formula, space group, functional, remark, highest zone-center phonon [cm-1]
MgBeZn4S6, P3m1, r2SCAN, without LO-TO splitting, 606